| Crystal | Space group | Functional | Elastic Debye temperature θD [K] |
|---|---|---|---|
| BaPb | P-1, triclinic | r2SCAN meta-GGA | 142.6 |